Cd2Zn3S3Te2 (R3m) / HSE06 / energy of formation: -0.69 eV/atom
Mg2Ge (P4/nmm) / MACE-MPA-0 (machine-learned potential) / energy of formation: -0.18 eV/atom; vs measured: Mg2Ge (Fm-3m): formation enthalpy -115 kJ/mol (298 K, derived from thermodynamic data)
BaCuSn (P-6m2) / WC / energy of formation: -0.37 eV/atom
Ti3TaGe2 (P-3m1) / rev-vdW-DF2 (remark: doubtful: it includes the strain energy of another functional's geometry) / energy of formation: -0.46 eV/atom
BiSeBr (P63mc) / PET-OMAD-S+D3(BJ) (machine-learned potential) / energy of formation: -0.66 eV/atom
PtPb2 (Fm-3m) / RPA@r2SCAN / energy of formation: -0.20 eV/atom
Hf4C3N (Pm-3m) / SevenNet-l3i5 (machine-learned potential) / energy of formation: -1.25 eV/atom
ε-Cu3Sn (Pmmn) / r2SCAN+SOC (remark: doubtful: it includes the strain energy of another functional's geometry) / energy of formation: 0.03 eV/atom; vs measured: formation enthalpy -32.8 kJ/mol (orthorhombic Cu3Ti type)